First-principles data

Within DFT-r2SCAN, tetragonal La1 Mo1 Sr1 (P4/nmm) is found to have an E_form of 0.14 eV per atom. SrY2NiO5 (P21/c) was studied in r2SCAN+U, where its E_form equals -3.13 eV per atom. Within DFT-r2SCAN, orthorhombic Ca3 O1 S4 Ti1 (Pca2₁) is found to have an E_form of -2.28 eV per atom. Within r2SCAN+rVV10, triclinic Ag1 O6 P1 Sc2 (P1̄) is found to have an E_form of -2.90 eV per atom. Within DFT-r2SCAN, orthorhombic H2 Hf3 Mg2 N8 Ta2 (Fmmm) is found to have an E_form of -1.27 eV per atom. orthorhombic Mg1 Ru2 Te5 (Pnnm) was studied in r2SCAN+rVV10, where its E_form equals -0.41 eV per atom. triclinic Ca8 O24 Si1 Ti7 (P1̄) was studied in B3LYP, where its E_form equals -3.39 eV per atom. Within DFT-r2SCAN, monoclinic B3 Ga2 (C2/m) is found to have an E_form of 0.07 eV per atom.